Relaxed structures from a DFT study of these cases:
- the reaction Sc(acnac)2* + F* + Hacnac(g) → Sc(acnac)3* + HF(g) (acnac = 4-iminopent-2-en-2-olate) at a top Sc atom (originally bonded to 5 F) on ScF3(100) at its fivefold site
- the reaction Sc(acnac)3* → Sc vacancy + Sc(acnac)3(g) (acnac = 4-iminopent-2-en-2-olate) at a top Sc atom (originally bonded to 5 F) on ScF3(100) at its fivefold site
- the reaction Sc* + 3 F* → Sc vacancy + ScF3(g) at a top Sc atom (originally bonded to 5 F) on ScF3(100) at its fivefold site
- the reaction Sc* + 3 F* + 3 Hacnac(g) → Sc vacancy + Sc(acnac)3(g) + 3 HF(g) (acnac = 4-iminopent-2-en-2-olate) at a top Sc atom (originally bonded to 5 F) on ScF3(100) at its fivefold site
- the etch reaction ScF3(s) + 3 Hacnac(g) → Sc(acnac)3(g) + 3 HF(g) (acnac = 4-iminopent-2-en-2-olate) of bulk ScF3 (Pm-3m)
- a top Sc atom (originally bonded to 5 F) carrying 2 acnac (the surface has 2 F fewer; acnac = 4-iminopent-2-en-2-olate) on ScF3(100) at its fivefold site
- a top Sc atom (originally bonded to 5 F) carrying 3 acnac (the surface has 3 F fewer; acnac = 4-iminopent-2-en-2-olate) on ScF3(100) at its fivefold site

They can include metastable forms and reference structures, such as a clean host or a free molecule. Learned potentials proposed many of the starting structures, and made any amorphous part.

A slab (C15F87H24N3O3Sc30), relaxed in r2SCAN+rVV10 with the first 35 atoms held:
162
Lattice="12.7155 0 0 0 12.7155 0 0 0 32.5" pbc="T T F"
F 8.837 1.39 6.002
F 1.21 3.934 6.002
F 6.298 6.477 6
F 11.379 9.02 6.001
F 3.749 11.561 6.002
Sc 8.912 1.263 7.825
Sc 1.282 3.806 7.824
Sc 6.368 6.349 7.822
Sc 11.455 8.892 7.823
Sc 3.825 11.435 7.824
F 10.866 0.598 7.906
F 0.639 1.844 7.917
F 3.237 3.141 7.907
F 5.725 4.387 7.915
F 8.323 5.684 7.906
F 10.812 6.931 7.918
F 0.694 8.227 7.903
F 3.183 9.474 7.919
F 5.78 10.771 7.904
F 8.268 12.017 7.918
F 4.487 0.663 8.087
F 6.963 1.904 8.101
F 9.573 3.205 8.089
F 12.049 4.447 8.099
F 1.943 5.748 8.091
F 4.419 6.989 8.096
F 7.029 8.292 8.088
F 9.506 9.533 8.1
F 12.117 10.835 8.087
F 1.877 12.076 8.102
Sc 0.005 0.001 8.293
Sc 5.091 2.544 8.293
Sc 10.177 5.087 8.293
Sc 2.548 7.63 8.292
Sc 7.634 10.173 8.293
F 8.957 1.147 9.971
F 1.339 3.671 9.994
F 6.447 6.175 9.953
F 11.478 8.756 10
F 3.805 11.352 10.014
F 0.034 0.146 10.214
F 4.89 2.756 10.193
F 10.144 5.34 10.21
F 2.465 7.741 10.205
F 7.688 10.324 10.19
F 6.93 1.883 11.806
F 9.56 3.241 11.843
Sc 1.286 3.776 11.94
Sc 6.368 6.351 11.886
F 4.448 6.957 11.931
F 7.014 8.25 11.866
F 12.092 10.809 11.913
F 4.407 0.651 12.045
Sc 8.894 1.287 12.036
F 1.916 5.682 11.997
Sc 11.462 8.891 11.965
F 5.738 10.786 11.99
Sc 3.816 11.415 12.008
F 10.828 0.637 12.135
F 12.094 4.445 12.078
F 9.534 9.491 12.125
F 0.668 1.888 12.244
Sc 5.11 2.524 12.191
F 5.746 4.454 12.237
Sc 10.174 5.072 12.236
F 0.644 8.213 12.182
F 3.184 9.49 12.227
Sc 7.631 10.171 12.191
F 1.896 12.039 12.192
F 3.188 3.186 12.295
F 8.262 5.738 12.264
F 10.825 6.993 12.322
Sc 2.551 7.589 12.254
F 8.277 12.042 12.275
Sc 12.697 12.696 12.271
F 8.754 1.624 13.879
F 6.206 6.626 13.959
F 11.592 9.201 13.994
F 4.04 11.406 14.02
F 1.222 3.878 14.058
F 7.342 9.87 14.139
F 5.276 2.453 14.197
F 2.626 7.305 14.207
F 10.197 4.961 14.257
F 12.581 12.635 14.259
F 9.486 9.306 15.69
Sc 6.228 6.318 15.832
F 2.088 12.365 15.772
Sc 11.537 9.253 15.948
F 3.127 9.447 15.923
Sc 1.124 3.75 15.951
F 5.533 4.474 16.007
F 8.144 5.693 15.984
F 0.467 8.001 15.957
F 4.631 0.554 16.087
Sc 7.625 9.981 16.101
Sc 3.822 11.355 16.056
F 10.983 11.392 16.098
F 0.468 1.893 16.21
Sc 4.922 2.493 16.151
Sc 10.179 5.466 16.229
F 12.005 4.483 16.275
F 10.81 7.285 16.343
Sc 2.417 7.59 16.288
F 0.431 10.474 16.307
F 5.762 10.65 16.279
F 8.442 11.754 16.295
Sc 0.113 12.507 16.311
F 2.999 3.037 16.414
F 1.877 5.533 16.367
F 4.433 6.938 16.372
F 6.961 8.066 16.453
F 6.064 2.357 17.609
O 11.275 0.507 17.733
Sc 9.793 11.664 17.888
H 7.419 0.452 17.997
F 9.874 5.004 17.995
F 3.658 11.38 17.96
F 2.244 7.751 18.139
O 8.406 9.926 18.112
H 9.693 2.472 18.203
N 11.21 9.735 18.194
H 12.191 10.003 18.306
H 1.948 11.876 18.3
N 1.093 12.437 18.258
N 8.036 0 18.671
C 11.473 1.395 18.695
H 6.356 8.512 18.74
C 8.448 8.925 18.94
C 10.307 2.241 19.073
H 0.202 7.939 19.142
C 10.932 8.762 19.061
C 1.031 0.585 19.226
C 12.661 1.503 19.364
C 9.625 8.333 19.361
H 5.386 12.403 19.395
H 10.624 3.171 19.538
C 7.135 8.485 19.501
H 5.912 1.34 19.654
H 9.675 1.69 19.775
C 12.066 8.128 19.802
C 7.461 12.596 19.841
O 10.19 11.657 19.89
C 6.035 0.318 20.013
H 7.191 7.499 19.956
H 9.531 7.498 20.041
H 2.907 12.645 20.045
H 0.006 2.241 20.153
C 2.113 0.64 20.268
H 2.535 1.647 20.314
H 11.767 7.205 20.294
H 6.847 9.21 20.269
H 12.414 8.831 20.568
C 9.464 11.676 20.953
C 8.137 12.058 20.969
H 5.711 0.248 21.05
H 1.695 0.428 21.255
H 7.605 12.022 21.908
H 10.498 10.217 22.104
C 10.163 11.253 22.211
H 11.057 11.865 22.347
H 9.527 11.335 23.09

A slab (C15F87H24N3O3Sc30), relaxed in r2SCAN+rVV10 with the first 35 atoms held:
162
Lattice="12.7155 0 0 0 12.7155 0 0 0 32.5" pbc="T T F"
F 8.837 1.39 6.002
F 1.21 3.934 6.002
F 6.298 6.477 6
F 11.379 9.02 6.001
F 3.749 11.561 6.002
Sc 8.912 1.263 7.825
Sc 1.282 3.806 7.824
Sc 6.368 6.349 7.822
Sc 11.455 8.892 7.823
Sc 3.825 11.435 7.824
F 10.866 0.598 7.906
F 0.639 1.844 7.917
F 3.237 3.141 7.907
F 5.725 4.387 7.915
F 8.323 5.684 7.906
F 10.812 6.931 7.918
F 0.694 8.227 7.903
F 3.183 9.474 7.919
F 5.78 10.771 7.904
F 8.268 12.017 7.918
F 4.487 0.663 8.087
F 6.963 1.904 8.101
F 9.573 3.205 8.089
F 12.049 4.447 8.099
F 1.943 5.748 8.091
F 4.419 6.989 8.096
F 7.029 8.292 8.088
F 9.506 9.533 8.1
F 12.117 10.835 8.087
F 1.877 12.076 8.102
Sc 0.005 0.001 8.293
Sc 5.091 2.544 8.293
Sc 10.177 5.087 8.293
Sc 2.548 7.63 8.292
Sc 7.634 10.173 8.293
F 8.992 1.143 9.961
F 1.372 3.753 9.99
F 6.452 6.238 9.959
F 11.499 8.819 10.008
F 3.85 11.375 10.038
F 12.642 0.041 10.212
F 4.837 2.729 10.188
F 10.136 5.309 10.199
F 2.488 7.694 10.214
F 7.605 10.268 10.204
F 6.912 1.842 11.708
F 9.554 3.231 11.805
Sc 1.308 3.79 11.938
Sc 6.375 6.359 11.898
Sc 8.885 1.289 12.019
F 0.714 1.885 12.039
F 4.44 6.929 11.992
F 6.973 8.27 11.997
Sc 11.456 8.873 11.983
Sc 3.816 11.43 12.042
F 4.384 0.672 12.13
F 5.789 4.443 12.143
F 12.098 4.411 12.1
F 1.888 5.707 12.113
F 0.67 8.281 12.145
F 9.529 9.467 12.099
F 5.748 10.846 12.132
F 1.873 12.008 12.09
Sc 12.704 0.002 12.243
F 10.838 0.679 12.229
Sc 5.13 2.53 12.176
Sc 10.177 5.05 12.21
F 8.28 5.756 12.249
F 10.861 6.942 12.193
F 3.24 9.489 12.199
Sc 7.639 10.184 12.238
F 12.043 10.811 12.188
F 8.333 12.039 12.206
F 3.217 3.229 12.312
Sc 2.556 7.615 12.276
F 8.612 1.674 13.836
F 6.213 6.498 13.977
F 11.482 8.767 14.024
F 1.214 3.74 14.064
F 3.836 11.43 14.078
F 0.191 0.275 14.21
F 5.386 2.571 14.178
F 10.157 4.887 14.238
F 7.538 10.046 14.206
F 2.566 7.472 14.254
F 9.398 9.029 15.74
F 12.099 10.834 15.78
F 4.293 0.733 15.924
Sc 6.264 6.39 15.87
Sc 1.204 3.814 15.963
F 8.211 5.88 16.049
Sc 11.372 8.973 15.987
Sc 4.997 2.562 16.115
F 3.297 9.482 16.119
F 5.718 4.499 16.176
Sc 10.144 5.226 16.206
F 0.563 8.328 16.19
Sc 7.722 10.083 16.234
F 5.921 10.961 16.159
Sc 3.915 11.424 16.156
Sc 0.068 12.708 16.195
F 10.883 0.475 16.293
F 12.03 4.384 16.252
F 1.768 5.664 16.303
F 4.402 6.856 16.342
F 1.939 12.009 16.268
F 3.122 3.279 16.394
Sc 2.479 7.661 16.366
F 6.783 8.218 16.383
F 0.706 1.953 16.496
F 10.935 6.989 16.501
F 8.886 11.655 16.461
F 6.176 2.113 17.471
F 9.667 4.27 17.725
F 4.043 11.558 18.028
H 7.463 0.609 18.114
N 11.122 9.714 18.056
Sc 10.071 12.321 18.062
F 2.367 7.673 18.225
O 8.198 9.779 18.181
H 12.074 10.075 18.166
O 12.341 12.318 18.219
H 9.917 2.398 18.585
N 8.093 0.148 18.77
N 10.553 1.634 18.805
H 6.354 8.163 19.005
H 2.216 11.969 18.953
C 8.368 8.863 19.051
C 10.879 8.883 19.073
C 0.25 0.019 19.317
H 0.21 8.257 19.344
C 9.618 8.378 19.435
H 5.434 12.495 19.495
C 11.49 1.998 19.622
C 7.132 8.37 19.742
C 1.436 11.934 19.719
H 5.958 1.427 19.78
H 1.157 10.881 19.815
H 10.681 3.98 19.854
C 12.041 8.495 19.942
C 7.515 12.688 19.933
C 12.568 1.127 20.004
H 12.448 3.875 20.031
O 10.216 11.614 19.966
C 6.087 0.399 20.118
C 11.5 3.372 20.233
H 9.614 7.638 20.225
H 7.313 7.494 20.361
H 6.749 9.18 20.371
H 11.807 7.657 20.596
H 12.29 9.355 20.572
H 1.857 12.28 20.662
H 0.458 1.431 20.848
C 9.465 11.604 21.01
C 8.174 12.092 21.039
H 5.772 0.312 21.156
H 11.416 3.285 21.319
H 10.278 9.936 22.048
H 7.625 12.016 21.967
C 10.083 10.995 22.234
H 11.047 11.472 22.424
H 9.448 11.09 23.113

A slab (C15F87H24N3O3Sc30), relaxed in r2SCAN+rVV10 with the first 35 atoms held:
162
Lattice="12.7155 0 0 0 12.7155 0 0 0 32.5" pbc="T T F"
F 8.837 1.39 6.002
F 1.21 3.934 6.002
F 6.298 6.477 6
F 11.379 9.02 6.001
F 3.749 11.561 6.002
Sc 8.912 1.263 7.825
Sc 1.282 3.806 7.824
Sc 6.368 6.349 7.822
Sc 11.455 8.892 7.823
Sc 3.825 11.435 7.824
F 10.866 0.598 7.906
F 0.639 1.844 7.917
F 3.237 3.141 7.907
F 5.725 4.387 7.915
F 8.323 5.684 7.906
F 10.812 6.931 7.918
F 0.694 8.227 7.903
F 3.183 9.474 7.919
F 5.78 10.771 7.904
F 8.268 12.017 7.918
F 4.487 0.663 8.087
F 6.963 1.904 8.101
F 9.573 3.205 8.089
F 12.049 4.447 8.099
F 1.943 5.748 8.091
F 4.419 6.989 8.096
F 7.029 8.292 8.088
F 9.506 9.533 8.1
F 12.117 10.835 8.087
F 1.877 12.076 8.102
Sc 0.005 0.001 8.293
Sc 5.091 2.544 8.293
Sc 10.177 5.087 8.293
Sc 2.548 7.63 8.292
Sc 7.634 10.173 8.293
F 8.989 1.143 9.961
F 1.374 3.756 9.989
F 6.453 6.241 9.959
F 11.495 8.822 10.01
F 3.849 11.38 10.038
F 12.643 0.036 10.211
F 4.838 2.718 10.189
F 10.133 5.311 10.199
F 2.489 7.688 10.213
F 7.611 10.267 10.204
F 6.911 1.839 11.718
F 9.552 3.232 11.799
Sc 1.307 3.789 11.936
Sc 6.374 6.359 11.898
Sc 8.885 1.289 12.019
F 0.714 1.884 12.032
F 4.44 6.929 11.996
F 6.973 8.27 11.998
Sc 11.456 8.873 11.984
Sc 3.816 11.429 12.043
F 4.383 0.671 12.143
F 5.788 4.443 12.132
F 12.097 4.411 12.094
F 1.887 5.707 12.122
F 0.67 8.281 12.135
F 9.529 9.468 12.111
F 5.748 10.847 12.126
F 1.873 12.007 12.092
Sc 12.705 0.002 12.243
F 10.839 0.678 12.222
Sc 5.129 2.53 12.179
Sc 10.176 5.05 12.208
F 10.858 6.942 12.191
F 3.24 9.488 12.189
Sc 7.639 10.184 12.238
F 12.042 10.81 12.194
F 8.332 12.04 12.211
F 3.216 3.23 12.312
F 8.279 5.754 12.251
Sc 2.555 7.615 12.276
F 8.626 1.679 13.837
F 6.213 6.488 13.977
F 11.494 8.757 14.026
F 1.207 3.731 14.062
F 3.834 11.413 14.078
F 0.186 0.282 14.209
F 5.388 2.591 14.18
F 10.165 4.884 14.236
F 7.525 10.044 14.207
F 2.558 7.489 14.255
F 9.398 9.039 15.729
F 12.106 10.831 15.773
F 4.296 0.733 15.899
Sc 6.265 6.386 15.871
Sc 1.203 3.811 15.96
F 8.213 5.877 16.04
Sc 11.372 8.973 15.986
Sc 4.996 2.56 16.119
F 3.285 9.486 16.145
F 5.717 4.498 16.197
Sc 10.144 5.224 16.203
F 0.559 8.324 16.213
Sc 7.718 10.082 16.232
F 5.913 10.95 16.163
Sc 3.911 11.427 16.156
Sc 0.063 12.708 16.193
F 10.876 0.461 16.291
F 12.034 4.391 16.261
F 1.773 5.661 16.285
F 4.403 6.86 16.327
F 1.938 12.018 16.264
F 3.119 3.271 16.398
Sc 2.478 7.658 16.369
F 6.79 8.21 16.389
F 0.696 1.955 16.495
F 10.926 6.992 16.501
F 8.87 11.66 16.461
F 6.169 2.098 17.475
F 9.654 4.257 17.71
F 4.043 11.59 18.026
H 7.455 0.589 18.123
N 11.114 9.732 18.052
Sc 10.066 12.314 18.063
F 2.374 7.636 18.228
O 8.195 9.785 18.181
H 12.067 10.088 18.159
O 12.342 12.327 18.219
H 9.895 2.392 18.571
N 8.092 0.138 18.78
N 10.539 1.635 18.794
H 6.352 8.179 19.03
H 2.216 11.995 18.955
C 8.366 8.878 19.061
C 10.877 8.895 19.068
C 0.247 0.042 19.313
H 0.209 8.261 19.313
C 9.618 8.395 19.443
H 5.44 12.497 19.507
C 11.473 2.012 19.607
C 1.438 11.966 19.723
H 5.964 1.426 19.81
C 7.132 8.397 19.762
H 1.162 10.914 19.833
H 12.371 3.939 19.887
H 10.597 3.958 19.909
C 12.047 8.499 19.922
C 7.522 12.687 19.949
C 12.559 1.153 19.992
O 10.225 11.621 19.972
C 6.093 0.394 20.137
C 11.478 3.393 20.203
H 9.618 7.66 20.236
H 7.314 7.529 20.393
H 6.752 9.216 20.379
H 11.818 7.658 20.575
H 12.306 9.355 20.553
H 1.858 12.325 20.661
H 0.446 1.464 20.835
C 9.482 11.619 21.021
C 8.191 12.105 21.056
H 5.778 0.297 21.174
H 11.524 3.322 21.292
H 7.649 12.037 21.989
H 10.314 9.964 22.064
C 10.111 11.023 22.246
H 11.073 11.508 22.428
H 9.48 11.118 23.127

A slab (C15F87H24N3O3Sc30), relaxed in r2SCAN+rVV10 with the first 35 atoms held:
162
Lattice="12.7155 0 0 0 12.7155 0 0 0 32.5" pbc="T T F"
F 8.837 1.39 6.002
F 1.21 3.934 6.002
F 6.298 6.477 6
F 11.379 9.02 6.001
F 3.749 11.561 6.002
Sc 8.912 1.263 7.825
Sc 1.282 3.806 7.824
Sc 6.368 6.349 7.822
Sc 11.455 8.892 7.823
Sc 3.825 11.435 7.824
F 10.866 0.598 7.906
F 0.639 1.844 7.917
F 3.237 3.141 7.907
F 5.725 4.387 7.915
F 8.323 5.684 7.906
F 10.812 6.931 7.918
F 0.694 8.227 7.903
F 3.183 9.474 7.919
F 5.78 10.771 7.904
F 8.268 12.017 7.918
F 4.487 0.663 8.087
F 6.963 1.904 8.101
F 9.573 3.205 8.089
F 12.049 4.447 8.099
F 1.943 5.748 8.091
F 4.419 6.989 8.096
F 7.029 8.292 8.088
F 9.506 9.533 8.1
F 12.117 10.835 8.087
F 1.877 12.076 8.102
Sc 0.005 0.001 8.293
Sc 5.091 2.544 8.293
Sc 10.177 5.087 8.293
Sc 2.548 7.63 8.292
Sc 7.634 10.173 8.293
F 8.997 1.116 9.948
F 1.338 3.649 9.969
F 6.441 6.265 10.028
F 11.478 8.795 9.952
F 3.851 11.367 10
F 12.571 0.296 10.189
F 5.092 2.6 10.222
F 10.032 5.125 10.21
F 2.547 7.766 10.193
F 7.606 10.361 10.214
F 12.01 10.879 11.731
Sc 8.894 1.268 11.837
F 12.043 4.394 11.835
Sc 1.262 3.799 11.935
Sc 11.468 8.904 11.921
F 1.907 5.707 11.958
Sc 6.387 6.348 12.039
F 4.456 6.96 12.035
F 0.658 8.25 12.043
Sc 3.795 11.434 11.973
F 1.836 12.042 12.008
F 4.404 0.651 12.078
F 7.011 1.847 12.061
F 9.473 3.146 12.08
F 3.2 3.205 12.132
F 10.811 6.989 12.083
F 6.996 8.299 12.06
F 9.537 9.535 12.087
F 5.763 4.41 12.188
F 8.312 5.72 12.246
Sc 2.559 7.6 12.24
F 3.204 9.524 12.196
F 5.721 10.858 12.179
Sc 12.672 12.705 12.184
F 10.754 0.703 12.304
F 0.665 1.866 12.253
Sc 5.084 2.536 12.286
Sc 10.205 5.077 12.282
Sc 7.633 10.182 12.271
F 8.314 12.13 12.272
F 0.949 4.012 13.931
F 11.777 9.35 13.87
F 6.345 6.399 14.044
F 3.615 11.559 14.02
F 5.468 2.344 14.245
F 10.327 4.598 14.207
F 2.545 7.504 14.184
F 7.658 10.265 14.218
F 12.492 12.492 14.181
F 11.276 6.94 14.715
F 3.025 2.802 14.81
F 9.648 9.355 15.595
F 8.522 5.967 15.74
Sc 11.53 8.642 15.723
Sc 1.414 3.66 15.818
F 5.629 10.599 15.897
F 0.549 1.808 16.002
F 5.522 4.388 16.037
Sc 3.823 11.269 15.964
F 4.751 0.491 16.128
Sc 4.6 2.643 16.075
F 2.279 5.446 16.064
Sc 10.487 5.512 16.07
Sc 6.539 6.361 16.128
F 4.631 7.097 16.117
F 3.032 9.488 16.109
Sc 0.061 12.543 16.142
F 0.68 8.043 16.185
F 7.508 12.215 16.241
F 12.399 4.594 16.256
Sc 2.655 7.444 16.289
F 7.154 8.316 16.325
Sc 7.837 10.196 16.272
F 12.233 10.572 16.273
F 1.988 12.169 16.304
F 10.837 7.286 17.102
F 2.91 3.047 17.174
F 9.961 4.352 17.428
F 11.581 0.135 17.546
H 10.344 11.067 17.511
O 5.706 2.049 17.811
N 9.457 10.645 17.777
Sc 6.194 12.619 17.799
F 6.658 6.075 17.964
H 1.655 10.71 18.024
O 6.844 10.58 18.146
O 4.166 11.64 18.068
F 2.684 7.462 18.158
H 8.917 0.22 18.278
H 4.759 4.528 18.362
N 8.087 0.777 18.466
C 6.087 2.894 18.776
H 2.593 9.479 18.83
C 9.522 10.053 18.933
C 2.225 10.508 18.929
H 5.324 8.588 19.025
C 8.348 1.889 19.085
H 10.069 3.124 19.08
C 7.09 9.745 19.142
C 3.387 11.429 19.101
C 5.068 3.895 19.195
H 10.424 1.402 19.339
H 11.561 10.64 19.258
C 7.313 2.838 19.371
H 4.178 3.366 19.548
C 8.367 9.452 19.528
C 9.727 2.208 19.565
H 11.209 8.926 19.553
C 10.826 9.946 19.667
C 5.898 9.128 19.785
H 1.564 10.55 19.791
N 5.842 0.09 19.961
H 7.557 3.646 20.047
H 5.455 4.547 19.973
H 5.246 9.902 20.198
C 3.636 11.957 20.346
H 6.594 0.578 20.435
H 8.512 8.779 20.361
H 9.706 2.388 20.643
H 6.182 8.429 20.568
H 10.699 10.129 20.734
C 4.816 12.631 20.746
H 2.895 11.771 21.111
C 4.865 0.389 22.172
H 5.783 0.937 22.381
H 4.011 1.035 22.382
H 4.799 12.254 22.854

A slab (C15F87H24N3O3Sc30), relaxed in r2SCAN+rVV10 with the first 35 atoms held:
162
Lattice="12.7155 0 0 0 12.7155 0 0 0 32.5" pbc="T T F"
F 8.837 1.39 6.002
F 1.21 3.934 6.002
F 6.298 6.477 6
F 11.379 9.02 6.001
F 3.749 11.561 6.002
Sc 8.912 1.263 7.825
Sc 1.282 3.806 7.824
Sc 6.368 6.349 7.822
Sc 11.455 8.892 7.823
Sc 3.825 11.435 7.824
F 10.866 0.598 7.906
F 0.639 1.844 7.917
F 3.237 3.141 7.907
F 5.725 4.387 7.915
F 8.323 5.684 7.906
F 10.812 6.931 7.918
F 0.694 8.227 7.903
F 3.183 9.474 7.919
F 5.78 10.771 7.904
F 8.268 12.017 7.918
F 4.487 0.663 8.087
F 6.963 1.904 8.101
F 9.573 3.205 8.089
F 12.049 4.447 8.099
F 1.943 5.748 8.091
F 4.419 6.989 8.096
F 7.029 8.292 8.088
F 9.506 9.533 8.1
F 12.117 10.835 8.087
F 1.877 12.076 8.102
Sc 0.005 0.001 8.293
Sc 5.091 2.544 8.293
Sc 10.177 5.087 8.293
Sc 2.548 7.63 8.292
Sc 7.634 10.173 8.293
F 8.962 1.128 9.938
F 1.322 3.652 9.969
F 6.436 6.268 10.037
F 11.467 8.801 9.956
F 3.845 11.368 9.988
F 12.664 0.252 10.198
F 5.084 2.616 10.219
F 10.036 5.131 10.213
F 2.541 7.753 10.193
F 7.619 10.338 10.222
Sc 8.885 1.276 11.83
F 12.027 4.378 11.845
F 12.011 10.876 11.76
Sc 1.25 3.797 11.937
Sc 11.467 8.905 11.926
F 6.986 1.834 12.016
F 1.883 5.708 11.961
F 4.447 6.942 12.05
F 0.657 8.265 12.043
Sc 3.801 11.425 11.955
F 4.387 0.652 12.07
F 10.776 0.708 12.142
F 3.193 3.216 12.105
F 9.456 3.155 12.082
Sc 6.382 6.349 12.051
F 10.816 6.988 12.093
F 6.983 8.307 12.07
F 9.533 9.529 12.123
F 1.844 12.019 12.089
F 5.766 4.409 12.217
F 8.31 5.725 12.243
Sc 2.552 7.596 12.239
F 3.222 9.511 12.165
F 5.737 10.874 12.162
Sc 12.68 12.701 12.212
F 0.679 1.86 12.262
Sc 5.068 2.54 12.275
Sc 10.199 5.081 12.289
Sc 7.634 10.175 12.287
F 8.311 12.122 12.252
F 0.932 3.999 13.931
F 11.752 9.345 13.878
F 6.382 6.452 14.048
F 3.711 11.499 13.993
H 9.458 0.481 14.117
H 8.191 1.77 14.244
F 5.518 2.317 14.221
F 10.303 4.6 14.224
F 2.513 7.513 14.179
F 12.364 12.582 14.207
F 7.628 10.334 14.254
C 9.079 1.32 14.713
F 11.271 6.939 14.732
H 9.849 2.087 14.794
F 3.061 2.879 14.77
H 7.225 12.529 15.144
F 9.616 9.363 15.626
Sc 11.51 8.646 15.73
Sc 1.446 3.67 15.813
F 8.535 6.003 15.807
F 5.529 4.487 15.947
Sc 3.781 11.29 15.946
F 0.543 1.829 16.003
Sc 4.653 2.725 16.037
F 2.273 5.467 16.036
F 5.728 10.959 16.008
F 4.487 0.556 16.104
C 8.652 0.783 16.05
Sc 10.493 5.508 16.099
F 4.619 7.129 16.104
F 3.132 9.463 16.064
N 7.644 12.595 16.071
F 12.423 4.603 16.245
Sc 6.526 6.394 16.151
F 0.686 8.158 16.166
F 1.921 12.068 16.17
Sc 0.042 12.57 16.201
Sc 2.648 7.454 16.287
F 7.103 8.394 16.337
Sc 7.862 10.227 16.348
F 12.069 10.645 16.256
H 10.135 1.932 17.037
F 10.86 7.28 17.119
C 9.311 1.244 17.165
F 2.985 3.089 17.161
F 6.043 2.014 17.273
F 10.024 4.252 17.393
H 10.36 10.976 17.475
Sc 6.059 12.646 17.714
N 9.455 10.663 17.816
F 12.144 0.075 17.94
F 6.624 6.098 17.972
H 1.63 10.48 17.963
O 4.092 11.587 18.026
F 2.598 7.467 18.148
O 6.82 10.649 18.175
C 8.876 1.03 18.494
O 7.784 0.475 18.796
C 2.168 10.468 18.912
H 2.649 9.487 18.964
C 3.194 11.547 18.99
C 9.513 10.312 19.069
H 11.578 10.874 19.249
C 7.082 10.109 19.353
H 10.74 1.149 19.508
H 9.821 2.642 19.471
N 5.256 0.812 19.552
C 9.732 1.559 19.596
H 5.244 9.089 19.594
H 1.448 10.554 19.723
C 8.355 9.893 19.789
C 10.823 10.313 19.799
H 5.858 1.572 19.855
H 11.161 9.279 19.916
C 3.205 12.414 20.049
C 5.887 9.76 20.171
C 4.184 0.704 20.281
H 5.304 10.658 20.393
H 9.298 1.323 20.566
H 8.496 9.462 20.771
H 10.713 10.735 20.799
H 2.4 12.33 20.765
H 6.167 9.274 21.103
H 3.021 2.208 21.245
C 3.935 1.638 21.428
H 4.76 2.334 21.568
H 3.781 1.074 22.35

A molecule (C15H24N3O3Sc), relaxed in r2SCAN+rVV10:
46
C15H24N3O3Sc
Sc 0.109 0.08 0.043
O 0.77 1.534 1.339
C 0.306 2.228 2.31
C 1.27 3.195 2.934
C -0.989 2.122 2.788
C -1.957 1.226 2.274
C -3.312 1.256 2.93
N -1.72 0.406 1.28
H 2.136 2.646 3.311
H 0.824 3.767 3.746
H 1.639 3.88 2.167
H -1.283 2.756 3.614
H -3.784 2.227 2.767
H -3.967 0.48 2.534
H -3.219 1.123 4.009
H -2.534 -0.162 1.067
O -0.496 1.203 -1.573
C 0.043 1.692 -2.629
C -0.858 2.541 -3.48
C 1.358 1.479 -3.002
C 2.286 0.695 -2.27
C 3.666 0.572 -2.858
N 1.986 0.097 -1.145
H -0.354 2.931 -4.362
H -1.236 3.373 -2.881
H -1.725 1.954 -3.788
H 1.707 1.937 -3.918
H 4.116 1.56 -2.974
H 4.317 -0.037 -2.231
H 3.616 0.124 -3.852
H 2.777 -0.419 -0.772
O 0.906 -1.556 1.008
C 0.638 -2.805 1.101
C 1.459 -3.57 2.1
C -0.326 -3.454 0.347
C -1.127 -2.832 -0.642
C -2.036 -3.735 -1.433
N -1.09 -1.546 -0.889
H 1.196 -4.625 2.137
H 1.324 -3.127 3.088
H 2.517 -3.469 1.85
H -0.453 -4.518 0.493
H -2.675 -4.315 -0.763
H -2.667 -3.17 -2.119
H -1.446 -4.451 -2.009
H -1.713 -1.29 -1.649
